Calculated properties

[r2SCAN+rVV10] otherwise H-terminated Si(001)-(2×1), reaction SiH2Cl* → SiH* + HCl(g) (elimination from an adsorbed fragment; the group's Cl leaves with one of its own H atoms) at the two atoms of one dimer (Si-SiH2Cl and Si-H), 2.36 nm² cell (remark: not checked against measurements): ΔE‡ (from the start of the path) = 2.90 eV, reverse barrier from the adsorbed products = 0.26 eV
[LAK on r2SCAN geometries] In-Ga-Zn oxide (amorphous, 2:3:1 metal atomic ratio), O atom (bonded to 2 In and 2 Ga; 3.84 Å from the defect) at an O vacancy holding one H (charge -1; as H on metal; the missing O was bonded to 1 In and 2 Ga; nearest metals Ga at 1.8 Å, Ga at 1.8 Å, In at 2.1 Å, Ga at 3.6 Å and Ga at 3.6 Å) (remark: such values missed their lab check; a learned potential made the glass; it may ionize in a larger cell; metals trap two of the electrons, and in HSE06 such forms are almost never as stable as charge +1): oxygen-17 quadrupolar coupling C_Q = -2.09 MHz
[r2SCAN on HSE06 geometries] w-AlN, C_N, charge 0, spin 1/2, about Cs symmetry, nucleus: N with 4 Al at 1.89 to 1.92 Å, 3.08 Å from the atom with the most spin: ¹⁴N quadrupole coupling constant e²qQ/h = 0.46 MHz, Voronoi atomic spin population ρ = 0.064 electrons
[HSE06 on r2SCAN geometries] interstitially incorporated Bi in amorphous Si3N4, charge +1, mean over cells (remark: not checked against measurements; a learned potential made the glass; the guest binds to a flaw of the glass in some cells; a lower path may be missing): barrier to diffuse 10 Å from its lowest-energy site = 5.49 eV
[ωB97M-V//PBE0-D3(BJ)] gas-phase reaction Mo((CH3)3CN)2(N(CH3)2)2 → Mo((CH3)3CN)(N(CH3)2)2 + (CH3)3CN (remark: not checked against measurements; a ground state's spin is unsure; a species has a lower, rearranged form): enthalpy change for the reaction at 298 K = 453.5 kJ/mol
[PBEsol] fcc Cu, W_Cu-V_Cu pair, in the lowest form on its migration path (remark: a rival form or path lies close; this method missed its lab check): P_min, lowest principal value of the elastic dipole tensor P_ij (P > 0 for expansion) = 1.4 eV, middle principal value of the elastic dipole tensor P_ij (positive = expands the crystal) = 1.4 eV, highest principal component of the elastic dipole tensor, P_max (positive for expansion of the host) = 1.9 eV
[PW6B95-D3(BJ)//ωB97X-D3(BJ)] reactant complex of the gas-phase protolysis Pt(acac)2 + HCl → Pt(acac)Cl + Hacac, singlet; Hacac: acetylacetone (enol), acac: acetylacetonate (remark: not checked against measurements): 298 K enthalpy referenced to the isolated reactants = -27.9 kJ/mol
[optB88-vdW//rev-vdW-DF2] Co(CH2CHCH2)(CO)2 on Co/Si-terminated CoSi(100) (remark: the same calculation in rev-vdW-DF2 missed its lab check): formation energy taking Co(s), CH4(g), H2O(g) and H2(g) as the reference states = 4.28 eV
[harmonic transition-state theory on RPBE//rev-vdW-DF2] scission of SiHCl2* into SiHCl* and Cl* on the (011) face of PtSi terminated by Si (axes b < a < c) (remark: no saddle was found on the path): log₁₀ of the forward rate constant k_f (s⁻¹) at 200 °C = 7.0, log₁₀ of the forward rate constant k_f (s⁻¹) at 300 °C = 8.1, log₁₀ of the forward rate constant k_f (s⁻¹) at 400 °C = 8.9, log10 of the site-normalized backward rate constant in s⁻¹ at unit coverages, 300 °C = 6.4
[r2SCAN on r2SCAN+rVV10 geometries] SiO2 glass of ordinary density modelled by the bond-switching method, one CO molecule, at one cell's bottleneck, in a ring of 7 Si and 7 O atoms, centred 2.36 Å from the nearest atom of the undisturbed glass, closest contact C to O 2.57 Å (remark: not checked against measurements; the glass is a bond-switching model): percolation barrier for permeation through the glass, measured from the free gas = 0.65 eV, diffusion activation energy E_D (maximum along the most favourable pathway through the glass, measured from the most stable site) = 0.71 eV
[transition-state theory on ωB97M-V//r2SCAN+rVV10] a-WO3 with 4.1 OH/nm² (W native oxide model), reaction O-H* + MoOCl4 → O-MoCl4(OH)*, 1.46 nm² cell, gas at 10 Pa (remark: r2SCAN+rVV10 missed its lab check on sticking probabilities; one patch of a glass that a learned potential made; other bonds change too; the product can fall back, so it assumes a further step that takes 1 s; the saddle may be that of another motion; with estimated vibrations): common logarithm of the net per-site reaction rate in s⁻¹ at 150 °C, competition from other reactions ignored = -14.7, common logarithm of the net per-site reaction rate in s⁻¹ at 250 °C, competition from other reactions ignored = -14.6, common logarithm of the net per-site reaction rate in s⁻¹ at 350 °C, competition from other reactions ignored = -14.6, common logarithm of the net per-site reaction rate in s⁻¹ at 450 °C, competition from other reactions ignored = -14.5
[HISS] an O vacancy near the interface of amorphous HfO2 on amorphous In3GaZn2O8, 6.6 Å into the amorphous In3GaZn2O8 from interface 2, at a site bonded to 1 Ga + 1 In + 1 Zn (remark: one site in one model; the defect moves or rebonds away from this site; a nearby site is lower; a lower state of another sort isn't counted; not converged with the cell's size; a lower structure may be missing; the same calculation in HSE06 missed its lab check): (+2/0) charge transition level above the VBM of amorphous In3GaZn2O8 = 2.14 eV
[PBEsol on r2SCAN geometries] Nb (Im-3m), La substituting for Nb at the (112) coherent twin boundary, after sliding sideways from the ideal structure (remark: not checked against measurements): E_seg at the site nearest the fault plane, negative for binding = -0.084 eV
[scalar-relativistic PBE0] Br + I system (two neutral atoms in free space), lowest electronic state found, relative to the separate atoms (remark: not checked against measurements): E_int at R = 2.2 Å = -1.487 eV, E_int at R = 2.4 Å = -2.168 eV
[r2SCAN + defect scattering theory] Al2Y (Fd-3m) (remark: not checked against measurements; this defect holds the excess only above a site fraction of about 2e-11 at 400 °C): off-stoichiometry residual resistivity coefficient per at.% Al excess, for Al atoms occupying Y sites at low defect concentration = 29.7 μΩ-cm
[ωB97M-V with measured sublimation enthalpies] reaction 2 AlH3(N(CH3)3)(g) + 2 MoOCl4(g) → Mo(s) + MoO2Cl2(g) + 2 AlCl3(g) + 2 N(CH3)3(g) + 3 H2(g) (remark: this method missed its lab check): ΔH_298K for the reaction = -7.31 eV